* ordered SrTe1.5Se1.5 [Cm]: B3LYP theoretical band gap 2.09 eV
* dolomite-type CaCoC2O6, neutral antisite Ca on the Co sublattice, 40-atom supercell: DFT (r2SCAN) net magnetic moment of the simulation cell (spin only) 9 Bohr magnetons, maximum local spin moment 2.662 Bohr magnetons
* Ta2BP [P6_3/mmc]: DFT (PBEsol) DOS within ~0.4 eV of E_F 0.228 states/eV per atom
* Cu2ZnGeS2Te2 [Fmm2], In substituting for Ge, 1 in 4: DFT (r2SCAN) DOS within ~0.4 eV of E_F 0.179 states/eV per atom